{"formula": "ZrSiC2(11-20) slab", "sg": "R3m", "case": "6.6 Å thick film", "xc": "PBEsol", "⟨d_NN⟩ [Å]": 1.924, "slab thickness d between the centres of the outermost atoms [Å]": 5.308, "minimum nearest-neighbour distance [Å]": 1.822}
{"formula": "ordered Mg0.25Cd0.75S(010) slab", "sg": "P2_1/m", "case": "5.7 Å thick film", "xc": "PBEsol", "⟨d_NN⟩ [Å]": 2.601, "slab thickness d between the centres of the outermost atoms [Å]": 3.800, "minimum nearest-neighbour distance [Å]": 2.456}
{"formula": "CdHf", "case": "slab model of the (110) surface, ~9 Å thick ({100} of the parent cubic lattice), outermost Cd replaced by Li", "xc": "PBEsol", "⟨d_NN⟩ [Å]": 2.898, "distance between the outermost atomic planes [Å]": 6.214, "distance from a substituent to the closest unsubstituted atom of the slab [Å]": 2.873}
{"formula": "CoPt", "case": "(11-20) film, about 8 Å thick ({110} on the underlying cubic axes), with Ni for the outermost Co", "xc": "PBE", "⟨d_NN⟩ [Å]": 2.567, "distance between the outermost atomic planes [Å]": 6.695, "distance from a substituent to the closest unsubstituted atom of the slab [Å]": 2.486}
{"formula": "ordered ZnS0.5Te0.5(11-20) slab", "sg": "R3m", "case": "6.1 Å thick film", "xc": "PBEsol", "⟨d_NN⟩ [Å]": 2.354, "slab thickness d between the centres of the outermost atoms [Å]": 4.696, "minimum nearest-neighbour distance [Å]": 2.249}
{"formula": "ZrHfN2I2", "sg": "R3m", "case": "ultrathin sheet, 2 layers thick", "xc": "PBE+D3(BJ)", "⟨d_NN⟩ [Å]": 2.451, "distance between the outermost atomic planes [Å]": 17.36, "mean spacing of neighbouring layers [Å]": 10.41}
{"formula": "GaIn2Sc3N6(010) slab", "sg": "C2/m", "case": "9.6 Å thick film", "xc": "PBEsol", "⟨d_NN⟩ [Å]": 2.113, "slab thickness d between the centres of the outermost atoms [Å]": 7.935, "minimum nearest-neighbour distance [Å]": 2.000}
{"formula": "ZnIr2Si2(0001) slab", "sg": "P-3m1", "case": "16.5 Å thick film", "xc": "PBE", "⟨d_NN⟩ [Å]": 2.428, "slab thickness d between the centres of the outermost atoms [Å]": 14.44, "minimum nearest-neighbour distance [Å]": 2.384}
{"formula": "ordered W0.5Mo0.5Si2(010) slab", "sg": "Cmmm", "case": "11.7 Å thick film", "xc": "PBEsol", "⟨d_NN⟩ [Å]": 2.551, "slab thickness d between the centres of the outermost atoms [Å]": 10.25, "minimum nearest-neighbour distance [Å]": 2.510}
{"formula": "wurtzite InSb(10-10) slab", "sg": "P6_3mc", "case": "15.9 Å thick film", "xc": "PBEsol", "⟨d_NN⟩ [Å]": 2.803, "slab thickness d between the centres of the outermost atoms [Å]": 13.91, "minimum nearest-neighbour distance [Å]": 2.750}
{"formula": "ordered Ta0.5Nb0.5N(11-20) slab", "sg": "P-6m2", "case": "10.3 Å thick film", "xc": "PBEsol", "⟨d_NN⟩ [Å]": 2.115, "slab thickness d between the centres of the outermost atoms [Å]": 8.821, "minimum nearest-neighbour distance [Å]": 2.001}
{"formula": "Cd3Se2S", "sg": "Imm2", "case": "(100) surface, 8.6 Å film", "xc": "PBE", "⟨d_NN⟩ [Å]": 2.561, "slab thickness d between the centres of the outermost atoms [Å]": 6.987, "minimum nearest-neighbour distance [Å]": 2.499}